Relaxed structures from a DFT study of In on Hf's site near the interface of amorphous HfO2 on amorphous In3GaZn2O8

They can include metastable forms and reference structures, such as a clean host or a free molecule. Learned potentials proposed many of the starting structures, and made any amorphous part.

A periodic cell (Ga10Hf39In31O160Zn20, charge +1), relaxed in r2SCAN:
260
Lattice="11 0 0 0 11 0 0 0 26.6804" pbc="T T T"
O 4.367 5.727 0.32
In 1.736 9.239 0.274
O 5.095 10.98 0.491
Ga 0.834 4.07 0.741
O 3.489 8.247 0.715
In 9.617 1.82 0.946
O 10.505 5.377 0.895
Zn 5.085 1.845 1.081
O 0.41 7.764 1.112
O 7.014 5.267 1.405
Zn 6.899 7.352 1.418
O 8.848 7.321 1.541
O 7.427 9.661 1.476
In 9.615 9.371 1.787
O 0.582 2.597 1.902
O 0.704 10.194 1.9
In 1.876 0.942 2.005
O 1.943 5.04 1.973
In 4.875 9.491 1.956
In 3.665 6.488 2.102
Zn 7.231 0.39 2.34
In 8.887 5.251 2.333
O 3.579 2.14 2.411
Ga 0.739 6.443 2.405
O 9.244 0.392 2.471
O 6.438 2.25 2.502
Zn 5.934 4.097 2.454
O 9.148 3.186 2.746
O 5.394 7.589 2.753
O 3.135 10.392 2.922
Zn 3.035 3.782 3.289
O 2.124 7.329 3.284
O 4.606 5.004 3.457
O 5.782 10.68 3.555
O 10.504 5.913 3.656
In 1.543 9.235 3.707
Zn 4.248 0.841 3.828
O 10.262 9.065 3.877
Zn 7.764 2.44 3.962
In 10.997 3.364 3.976
O 0.706 1.25 4.24
O 7.882 5.61 4.222
In 9.953 0.106 4.507
In 5.766 6.566 4.663
In 9.242 7.359 4.681
O 1.858 3.926 4.781
O 8.009 0.676 4.924
O 7.285 8.08 4.883
In 6.645 9.926 5.342
O 3.507 1.334 5.483
O 9.769 3.613 5.619
O 7.031 3.095 5.658
O 3.834 6.897 5.673
Ga 8.075 4.646 5.843
O 1.861 9.294 5.76
In 1.546 1.15 6.217
In 2.607 5.244 6.217
O 4.753 9.698 6.35
O 6.315 5.506 6.37
O 10.669 0.03 6.504
Ga 3.363 8.455 6.528
O 9.907 7.946 6.552
Ga 4.268 0.409 6.9
In 7.634 1.439 6.926
Zn 5.497 3.592 6.878
Zn 0.334 9.167 6.979
O 7.472 10.367 7.22
O 5.579 1.569 7.418
O 8.841 5.324 7.406
O 3.821 4.227 7.51
O 1.002 5.509 7.46
In 10.556 3.955 7.65
O 2.741 0.297 7.895
O 0.847 2.247 7.902
Ga 9.16 7.049 7.933
O 9.059 2.313 8.086
Zn 6.367 6.068 8.18
O 2.842 8.082 8.267
In 10.293 0.568 8.541
O 6.347 4.097 8.815
O 7.555 7.541 8.756
O 0.492 9.754 8.864
Zn 1.468 6.699 8.956
In 7.042 9.639 9.099
Zn 2.157 1.942 9.312
O 10.432 7.019 9.282
Zn 5.442 1.299 9.415
In 2.639 9.791 9.512
In 4.33 4.464 9.562
O 5.019 10.367 9.601
O 9.045 10.034 9.732
O 7.293 1.257 9.805
In 7.996 3.34 9.814
O 9.996 4.231 9.775
O 5.269 6.456 9.827
O 4.01 2.435 9.87
O 2.655 5.634 10.225
Ga 10.503 8.789 10.249
O 10.418 1.206 10.491
O 2.328 0.453 10.711
O 1.387 8.018 10.725
Ga 9.775 5.892 10.757
In 6.98 7.048 11.046
O 1.679 2.954 11.143
In 3.709 7.231 11.068
O 7.988 5.247 11.227
O 6.701 9.102 11.213
In 8.556 0.549 11.291
O 9.162 7.635 11.319
In 10.635 3.022 11.554
O 3.579 9.185 11.618
Ga 5.189 10.128 11.571
Zn 0.761 0.341 11.766
In 3.57 1.906 11.899
O 8.539 2.712 11.886
O 10.771 9.677 12.034
O 4.097 4.054 12.09
In 2.062 4.768 12.094
O 10.887 5.202 12.1
O 5.465 0.902 12.25
O 5.31 6.771 12.541
In 1.271 8.331 12.818
Zn 8.099 4.257 12.999
O 10.87 1.459 13.095
In 9.088 8.736 13.109
O 8.16 10.708 13.132
O 2.496 6.573 13.236
Ga 4.976 5.104 13.278
O 2.671 0.969 13.558
O 5.25 9.87 13.693
O 1.311 3.864 13.924
O 6.435 4.215 13.911
O 7.641 7.614 14.014
O 10.653 7.617 13.986
Zn 5.802 8.036 13.997
Hf 6.35 0.486 14.212
In 0.066 5.596 14.233
Zn 3.402 10.314 14.292
Zn 9.744 0.643 14.545
Hf 1.217 1.98 14.619
O 9.129 4.852 14.665
O 2.223 8.768 14.691
O 4.226 5.282 14.997
O 5.208 1.985 15.144
O 0.445 10.924 15.346
O 8.043 0.67 15.396
Hf 3.058 6.966 15.357
O 10.413 2.386 15.528
Zn 8.093 6.568 15.511
O 4.811 7.985 15.686
Hf 5.743 3.96 15.85
O 1.313 6.025 15.931
O 2.431 2.307 16.226
O 5.862 10.8 16.164
O 3.131 10.685 16.256
Hf 9.361 3.734 16.414
O 7.465 2.973 16.504
O 6.695 5.597 16.499
Hf 1.346 9.751 16.624
Hf 4.286 1.2 16.841
O 7.565 8.05 16.997
O 9.535 5.949 17.096
Hf 5.742 9.021 17.159
Hf 7.757 0.997 17.331
O 2.516 7.844 17.347
O 4.482 3.502 17.382
O 10.801 8.336 17.35
O 0.188 4.094 17.56
O 9.437 10.766 17.661
Hf 0.724 6.531 17.818
Hf 2.11 3.346 17.882
O 8.824 5.042 18.036
O 9.258 2.221 18.201
O 5.906 1.337 18.277
Hf 9.01 8.846 18.279
Hf 6.908 6.232 18.39
O 1.279 10.714 18.438
O 5.284 7.472 18.479
O 4.455 9.968 18.527
O 7.196 10.092 18.522
O 3.359 1.862 18.673
O 2.202 5.2 18.776
O 0.928 2.187 19.128
Hf 10.503 0.584 19.207
O 6.076 4.782 19.295
Hf 3.552 8.213 19.385
Hf 5.221 3.006 19.45
Hf 10.223 3.695 19.459
O 8.342 7.262 19.483
O 10.721 5.845 19.561
O 1.447 7.708 19.717
O 10.02 9.518 19.943
Hf 2.497 0.689 20.099
Hf 5.91 10.738 20.052
O 6.819 2.406 20.481
O 8.682 4.492 20.542
O 4.508 1.071 20.729
O 9.848 1.968 20.677
Hf 1.556 5.782 20.707
O 3.614 6.641 20.691
O 2.686 9.709 20.721
O 5.076 9.086 20.911
O 0.623 0.19 20.998
O 4.264 3.725 21.117
O 0.509 3.987 21.09
Hf 9.288 6.322 21.115
Hf 0.663 9.086 21.2
O 7.333 10.663 21.408
O 2.29 1.923 21.733
Hf 7.548 3.47 21.943
O 0.096 6.973 21.884
Hf 0.301 2.107 22.122
O 8.051 7.593 22.09
Hf 4.417 5.507 22.234
O 6.431 5.185 22.339
O 2.28 5.633 22.578
Hf 3.905 9.131 22.597
Hf 4.155 2.159 22.651
Hf 8.2 9.51 22.673
O 1.958 8.562 22.808
O 10.223 9.399 22.782
O 8.871 5.287 22.983
O 4.178 0.036 23.104
O 6.217 2.364 23.199
O 8.945 2.577 23.232
O 4.822 7.365 23.266
O 4.065 4.055 23.624
O 0.61 0.656 23.729
O 0.459 3.237 23.825
Hf 7.274 6.56 23.783
Hf 1.363 6.878 23.854
O 8.624 10.898 24.241
O 7.271 8.621 24.265
Hf 9.738 4.2 24.531
Hf 7.539 1.686 24.635
O 3.226 1.843 24.558
Hf 10.509 10.233 24.702
O 3.763 9.189 24.843
O 6.137 0.184 24.891
O 10.946 5.892 24.893
O 5.776 5.782 24.982
O 2.815 6.308 25.068
O 0.591 8.491 25.24
Hf 4.132 0.115 25.253
Hf 1.184 1.879 25.282
O 8.037 3.5 25.426
O 8.449 6.209 25.421
Hf 3.862 4.3 25.6
Hf 4.512 7.373 25.59
Hf 7.277 9.899 26.085
O 10.85 0.546 26.203
O 10.591 3.107 26.188
O 9.285 9.133 26.206
O 2.168 3.501 26.28
Zn 6.755 4.642 26.29
O 5.29 3.128 26.351
Hf 10.034 7.098 26.35
O 2.396 0.298 26.502
O 7.941 0.961 26.6
O 6.057 8.278 26.566

A periodic cell (Ga10Hf39In31O160Zn20, charge -1), relaxed in r2SCAN:
260
Lattice="11 0 0 0 11 0 0 0 26.6804" pbc="T T T"
O 4.347 5.741 0.33
In 1.726 9.253 0.26
O 5.06 0.018 0.517
Ga 0.845 4.087 0.746
O 3.473 8.263 0.728
O 10.514 5.399 0.917
In 9.626 1.841 0.953
Zn 5.068 1.883 1.085
O 0.402 7.792 1.13
O 7.006 5.303 1.432
Zn 6.905 7.39 1.422
O 7.415 9.658 1.479
O 8.852 7.343 1.586
In 9.612 9.392 1.792
O 0.589 2.617 1.919
O 0.701 10.219 1.899
In 1.885 0.958 1.986
O 1.943 5.057 1.985
In 4.867 9.51 1.954
In 3.659 6.509 2.109
Zn 7.221 0.426 2.271
In 8.886 5.267 2.345
O 3.573 2.165 2.422
Ga 0.731 6.459 2.407
O 9.235 0.41 2.479
O 6.431 2.281 2.509
Zn 5.929 4.124 2.464
O 9.145 3.201 2.76
O 5.386 7.612 2.76
O 3.13 10.413 2.931
Zn 3.03 3.804 3.3
O 2.114 7.345 3.293
O 4.601 5.026 3.47
O 5.786 10.716 3.535
O 10.506 5.928 3.67
In 1.532 9.255 3.699
Zn 4.242 0.858 3.837
O 10.259 9.091 3.884
Zn 7.752 2.445 3.974
In -0.001 3.382 3.988
O 7.883 5.626 4.237
O 0.695 1.273 4.259
In 9.944 0.128 4.518
In 5.767 6.588 4.669
In 9.237 7.379 4.677
O 1.859 3.956 4.791
O 8.005 0.701 4.943
O 7.282 8.106 4.866
In 6.637 9.955 5.32
O 3.5 1.35 5.49
O 9.783 3.651 5.631
O 7.04 3.107 5.679
O 3.832 6.925 5.667
O 1.845 9.316 5.751
Ga 8.078 4.66 5.859
In 1.541 1.151 6.232
In 2.61 5.274 6.228
O 4.741 9.72 6.32
O 6.314 5.528 6.374
O 10.657 0.043 6.516
Ga 3.35 8.482 6.52
O 9.9 7.952 6.552
Ga 4.259 0.421 6.913
Zn 5.496 3.603 6.895
In 7.625 1.439 6.965
Zn 0.326 9.176 6.988
O 7.457 10.363 7.202
O 5.566 1.585 7.416
O 8.831 5.331 7.429
O 3.825 4.26 7.519
O 1.006 5.545 7.464
In 10.575 3.983 7.663
O 2.727 0.295 7.892
O 0.858 2.266 7.909
Ga 9.149 7.065 7.941
O 9.08 2.331 8.076
Zn 6.351 6.075 8.192
O 2.826 8.105 8.247
In 10.313 0.585 8.565
O 7.539 7.564 8.743
O 6.336 4.092 8.807
O 0.497 9.77 8.86
Zn 1.472 6.729 8.98
In 7.031 9.679 9.095
O 10.421 7.035 9.281
Zn 5.428 1.322 9.435
Zn 2.127 1.954 9.357
In 2.638 9.794 9.531
In 4.31 4.475 9.587
O 4.986 10.391 9.573
O 7.298 1.218 9.713
O 9.055 10.041 9.721
In 8.018 3.363 9.767
O 10.034 4.245 9.775
O 5.272 6.445 9.839
O 3.991 2.447 9.874
O 2.644 5.666 10.236
Ga 10.514 8.81 10.267
O 10.441 1.219 10.513
O 2.315 0.465 10.729
O 1.346 8.04 10.718
Ga 9.801 5.913 10.771
In 7.015 7.071 11.024
In 3.755 7.201 11.148
O 1.668 2.977 11.168
O 8.006 5.26 11.166
O 6.654 9.103 11.161
In 8.55 0.569 11.262
O 9.169 7.667 11.334
In 10.621 3.048 11.594
O 3.564 9.179 11.577
Ga 5.163 10.14 11.559
O 8.509 2.701 11.78
Zn 0.776 0.392 11.851
In 3.559 1.933 11.926
O 4.068 4.098 12.054
In 2.026 4.81 12.123
O 10.884 5.231 12.128
O 10.795 9.715 12.055
O 5.434 0.899 12.225
O 5.418 6.77 12.548
In 1.315 8.341 12.817
Zn 8.072 4.226 12.923
O 8.065 10.697 13.041
In 9.141 8.794 13.127
O 10.825 1.513 13.152
O 2.647 6.63 13.16
Ga 4.998 5.102 13.251
O 2.616 0.997 13.563
O 5.218 9.859 13.681
O 6.387 4.059 13.774
O 1.296 3.907 13.938
O 10.714 7.621 13.95
Zn 5.872 8.047 14.01
O 7.715 7.692 14.069
Hf 6.372 0.424 14.22
Zn 3.389 10.374 14.337
In 10.988 5.598 14.381
O 9.084 4.664 14.489
Zn 9.796 0.736 14.691
Hf 1.198 2.051 14.688
O 2.262 8.776 14.697
O 4.335 5.301 14.985
O 5.204 1.926 15.093
Hf 3.149 6.981 15.348
O 8.091 0.45 15.396
O 0.494 10.955 15.385
Zn 8.325 6.671 15.532
O 10.439 2.45 15.655
O 4.905 7.979 15.695
Hf 5.84 3.9 15.761
O 1.561 5.905 15.921
O 2.471 2.38 16.241
O 5.877 10.772 16.193
O 3.134 10.733 16.294
O 7.499 2.816 16.388
Hf 9.277 3.901 16.43
O 6.923 5.471 16.396
O 9.974 5.993 16.403
Hf 1.377 9.742 16.659
Hf 4.352 1.218 16.851
O 7.647 7.954 17.045
Hf 5.829 8.943 17.213
Hf 7.8 0.928 17.321
O 4.684 3.414 17.343
O 2.557 7.874 17.337
O 10.839 8.324 17.39
O 0.131 4.095 17.624
Hf 0.625 6.425 17.667
O 9.495 10.684 17.651
Hf 2.012 3.324 17.919
O 5.957 1.289 18.325
O 9.249 2.057 18.279
O 8.592 4.608 18.251
Hf 7.08 6.024 18.348
Hf 9.055 8.808 18.314
O 5.315 7.404 18.447
O 7.244 10.039 18.537
O 1.31 10.674 18.477
O 4.504 9.918 18.551
O 3.373 1.902 18.686
O 2.19 5.174 18.753
O 0.905 2.128 19.143
Hf 10.493 0.552 19.233
Hf 3.573 8.154 19.312
Hf 5.243 3.016 19.434
Hf 10.037 3.665 19.445
O 5.967 4.843 19.371
O 10.673 5.86 19.527
O 8.358 7.193 19.488
O 1.459 7.716 19.751
O 10.014 9.489 19.999
Hf 5.93 10.722 20.05
Hf 2.516 0.666 20.078
O 6.827 2.455 20.514
Hf 1.521 5.778 20.644
O 4.529 1.05 20.735
O 9.832 1.928 20.726
O 3.616 6.617 20.661
O 2.737 9.691 20.726
O 8.727 4.501 20.768
O 0.657 0.175 21.012
O 5.142 9.083 20.96
O 4.279 3.698 21.136
O 0.49 3.986 21.056
Hf 9.295 6.355 21.139
Hf 0.708 9.073 21.191
O 7.377 10.709 21.394
O 2.309 1.92 21.714
O 0.093 6.982 21.905
Hf 7.481 3.491 22.006
Hf 0.331 2.142 22.076
O 8.028 7.625 22.096
Hf 4.396 5.504 22.19
O 6.409 5.215 22.388
O 2.264 5.639 22.541
Hf 4.15 2.156 22.643
Hf 3.92 9.137 22.575
Hf 8.209 9.54 22.663
O 1.965 8.565 22.824
O 10.221 9.41 22.804
O 4.188 0.037 23.12
O 8.852 5.38 23.107
O 6.185 2.365 23.27
O 8.887 2.619 23.293
O 4.802 7.367 23.288
O 4.04 4.066 23.618
O 0.616 0.669 23.734
O 0.434 3.246 23.819
Hf 7.257 6.599 23.804
Hf 1.352 6.872 23.821
O 7.27 8.66 24.27
O 8.615 10.927 24.266
Hf 9.729 4.204 24.541
O 3.216 1.849 24.561
Hf 7.522 1.714 24.69
Hf 10.509 10.254 24.692
O 6.133 0.192 24.927
O 10.932 5.91 24.91
O 3.743 9.204 24.868
O 5.762 5.792 25.006
O 2.801 6.306 25.06
O 0.583 8.507 25.244
Hf 4.125 0.125 25.257
Hf 1.178 1.898 25.273
O 8.06 3.511 25.517
O 8.395 6.288 25.509
Hf 3.871 4.314 25.587
Hf 4.485 7.382 25.586
Hf 7.283 9.894 26.078
O 10.84 0.577 26.206
O 10.611 3.132 26.207
O 9.29 9.155 26.224
O 5.305 3.144 26.346
O 2.18 3.513 26.287
Zn 6.768 4.694 26.308
Hf 10.031 7.115 26.355
O 2.383 0.316 26.509
O 6.038 8.295 26.564
O 7.925 0.965 26.654

A periodic cell (Ga10Hf39In31O160Zn20, charge +1), relaxed in r2SCAN:
260
Lattice="11 0 0 0 11 0 0 0 26.6804" pbc="T T T"
O 4.377 5.729 0.342
In 1.737 9.245 0.288
O 5.089 10.985 0.512
Ga 0.838 4.073 0.744
O 3.488 8.249 0.734
In 9.624 1.825 0.949
O 10.512 5.383 0.913
Zn 5.075 1.852 1.083
O 0.415 7.77 1.129
O 7.007 5.278 1.42
Zn 6.907 7.37 1.434
O 7.435 9.655 1.486
O 8.857 7.33 1.577
In 9.627 9.38 1.801
O 0.576 2.605 1.907
O 0.711 10.193 1.924
In 1.867 0.944 2.022
O 1.945 5.033 1.991
In 4.866 9.492 1.969
In 3.664 6.489 2.116
Zn 7.232 0.398 2.315
In 8.883 5.255 2.334
O 3.567 2.149 2.405
Ga 0.74 6.443 2.412
O 9.248 0.4 2.477
O 6.419 2.253 2.512
Zn 5.926 4.105 2.462
O 9.137 3.19 2.747
O 5.392 7.593 2.767
O 3.134 10.395 2.95
Zn 3.026 3.778 3.305
O 2.125 7.318 3.306
O 4.596 5.003 3.476
O 5.789 10.687 3.55
O 10.513 5.897 3.668
In 1.56 9.226 3.744
Zn 4.267 0.861 3.809
O 10.278 9.074 3.896
Zn 7.759 2.427 3.955
In 10.98 3.397 3.966
O 0.698 1.278 4.234
O 7.886 5.622 4.221
In 9.962 0.118 4.514
In 5.767 6.571 4.666
In 9.244 7.364 4.675
O 1.852 3.885 4.814
O 8.015 0.675 4.925
O 7.284 8.08 4.892
In 6.641 9.928 5.333
O 3.509 1.371 5.449
O 7.039 3.09 5.647
O 9.775 3.649 5.627
O 3.853 6.895 5.722
Ga 8.072 4.648 5.834
O 1.868 9.207 5.805
In 1.544 1.298 6.199
In 2.604 5.251 6.208
O 6.306 5.485 6.353
O 4.743 9.71 6.353
O 10.7 0.081 6.51
O 9.889 7.984 6.543
Ga 3.387 8.442 6.589
Zn 5.48 3.587 6.837
Ga 4.246 0.429 6.862
In 7.623 1.434 6.924
Zn 0.313 9.208 6.966
O 7.467 10.366 7.203
O 5.563 1.572 7.393
O 8.81 5.362 7.405
O 0.987 5.568 7.422
O 3.799 4.195 7.486
In 10.541 4.015 7.651
O 2.707 0.367 7.841
O 0.835 2.323 7.909
Ga 9.123 7.104 7.919
O 9.06 2.325 8.062
Zn 6.425 6.053 8.158
O 2.937 8.1 8.386
In 10.309 0.595 8.551
O 7.529 7.586 8.738
O 6.343 4.063 8.772
Zn 1.399 6.719 8.941
O 0.507 9.766 8.862
In 7.019 9.688 9.087
Zn 2.1 2.051 9.35
O 10.394 7.043 9.264
Zn 5.408 1.334 9.391
In 4.34 4.466 9.527
In 2.623 9.933 9.454
O 4.927 10.409 9.573
O 7.27 1.188 9.726
In 8.006 3.318 9.733
O 9.053 10.042 9.711
O 9.986 4.258 9.776
O 5.304 6.428 9.764
O 3.981 2.461 9.875
O 2.651 5.64 10.144
Ga 10.504 8.804 10.254
O 10.394 1.251 10.502
O 2.282 0.528 10.712
Ga 9.746 5.927 10.749
In 3.693 7.362 10.71
O 1.334 7.942 10.729
O 1.615 3.004 11.148
O 7.94 5.283 11.141
In 6.948 7.094 11.087
O 6.587 9.123 11.144
In 8.533 0.544 11.259
O 9.139 7.673 11.311
Ga 5.103 10.178 11.54
In 10.575 3.067 11.612
O 3.494 9.202 11.587
Zn 0.733 0.412 11.812
O 8.46 2.699 11.792
In 3.54 1.954 11.914
In 2.017 4.848 12.014
O 10.796 9.716 12.005
O 4.021 4.081 12.07
O 10.829 5.24 12.121
O 5.426 0.927 12.226
O 5.131 6.82 12.444
Zn 7.872 4.228 12.797
In 1.35 8.403 12.792
O 10.793 1.51 13.15
In 9.113 8.772 13.105
O 8.06 10.668 13.053
Ga 4.851 5.177 13.246
O 2.311 6.522 13.367
O 2.597 0.992 13.536
O 5.164 9.909 13.677
O 6.328 4.275 13.83
O 7.532 7.591 13.766
O 1.276 3.899 13.906
Zn 5.683 8.078 13.864
O 10.696 7.742 13.979
Hf 6.347 0.448 14.198
In 0.257 5.751 14.23
Zn 3.352 10.395 14.33
O 9.069 4.276 14.442
Hf 1.202 2.062 14.638
Zn 9.805 0.65 14.673
O 2.286 8.773 14.708
O 4.195 5.282 15
O 5.173 1.942 15.085
O 9.394 5.471 15.303
O 0.473 10.851 15.335
O 8.07 0.529 15.374
Zn 7.779 6.732 15.407
Hf 3.099 6.988 15.397
O 10.513 2.302 15.727
O 4.901 7.959 15.663
Hf 5.716 3.91 15.783
O 1.406 6.024 16.021
O 2.468 2.349 16.208
O 5.882 10.785 16.189
O 3.115 10.709 16.298
O 7.388 2.827 16.438
Hf 9.263 3.642 16.484
O 6.695 5.521 16.452
Hf 1.361 9.742 16.645
Hf 4.307 1.208 16.852
O 7.657 7.971 16.964
Hf 5.793 8.942 17.196
Hf 7.727 0.889 17.31
O 4.562 3.435 17.366
O 2.589 7.851 17.386
O 10.787 8.196 17.376
O 0.153 4.208 17.556
O 9.453 10.707 17.659
Hf 2.025 3.338 17.872
Hf 0.896 6.55 17.91
O 8.726 4.807 18.08
O 9.218 2.15 18.186
O 5.902 1.28 18.32
Hf 9.042 8.8 18.319
Hf 7.081 6.021 18.381
O 1.261 10.701 18.448
O 5.36 7.417 18.48
O 4.502 9.916 18.534
O 7.213 10.023 18.515
O 3.325 1.869 18.674
O 2.259 5.137 18.837
O 0.857 2.196 19.08
Hf 10.48 0.596 19.201
Hf 10.095 3.743 19.418
O 6.021 4.773 19.355
Hf 3.671 8.167 19.436
Hf 5.2 2.993 19.458
O 8.36 7.223 19.492
O 10.726 5.883 19.568
O 1.527 7.677 19.743
O 10.048 9.471 19.961
Hf 5.909 10.736 20.044
Hf 2.485 0.68 20.103
O 6.805 2.388 20.491
O 8.674 4.533 20.648
O 4.493 1.046 20.733
O 9.809 1.98 20.663
O 3.648 6.6 20.74
O 2.7 9.715 20.737
Hf 1.559 5.738 20.757
O 5.085 9.067 20.928
O 0.606 0.199 20.991
O 0.466 3.993 21.077
O 4.277 3.701 21.159
Hf 9.31 6.353 21.156
Hf 0.695 9.082 21.208
O 7.35 10.652 21.383
O 2.272 1.93 21.724
O 0.131 6.98 21.911
Hf 7.514 3.451 21.951
Hf 0.273 2.127 22.1
O 8.039 7.61 22.097
Hf 4.437 5.489 22.273
O 6.444 5.178 22.386
O 2.282 5.616 22.62
Hf 3.911 9.13 22.621
Hf 4.14 2.147 22.662
Hf 8.209 9.523 22.676
O 1.97 8.568 22.833
O 10.23 9.4 22.788
O 8.898 5.357 23.05
O 4.192 0.031 23.12
O 6.204 2.346 23.221
O 8.932 2.595 23.235
O 4.83 7.37 23.297
O 0.596 0.665 23.726
O 4.061 4.036 23.654
O 0.45 3.242 23.82
Hf 7.284 6.574 23.809
Hf 1.367 6.883 23.878
O 8.628 10.914 24.248
O 7.286 8.636 24.278
Hf 9.742 4.203 24.535
O 3.209 1.823 24.563
Hf 7.533 1.692 24.655
Hf 10.513 10.24 24.705
O 6.139 0.184 24.915
O 10.948 5.899 24.92
O 3.762 9.191 24.865
O 5.774 5.782 24.998
O 2.817 6.311 25.096
Hf 4.132 0.114 25.272
Hf 1.181 1.884 25.275
O 0.596 8.499 25.253
O 8.044 3.505 25.443
O 8.429 6.237 25.479
Hf 3.868 4.306 25.622
Hf 4.514 7.375 25.607
Hf 7.286 9.896 26.094
O 10.854 0.552 26.208
O 10.597 3.115 26.194
O 9.293 9.141 26.221
O 2.172 3.501 26.286
Zn 6.767 4.656 26.302
O 5.299 3.127 26.355
Hf 10.035 7.105 26.366
O 2.396 0.298 26.521
O 7.939 0.963 26.622
O 6.059 8.283 26.577
